Calculated properties

| Compound | Case | Method | Remark | net GPC (Si, 100 °C) [atoms/nm²] | net GPC (Ti, 100 °C) [atoms/nm²] |
|---|---|---|---|---|---|
| thermal ALD of TiSi onto the Si-terminated TiSi(210) substrate (b < c < a axis convention) with an Ti(N(CH3)2)4 → SiHCl3 → H2 cycle | doses: 10 Pa for 2 s then 100 Pa for 10 s then 100 Pa for 10 s, with 5 s purges | a mean-field microkinetic model on optB88-vdW//rev-vdW-DF2 (worse than guessing on published processes) | this model missed its lab check; growth from the precursor alone may be false; the model has no sink for the precursor's carbon, so any that stays limits growth; some by-products' volatility is assumed; saturation is unsure, as dense layers rebuild the surface; no growth of TiSi, with solid TiN favoured; that may be false, as this functional puts deposition too far uphill; not yet steady | -0.0090 | 0.00 |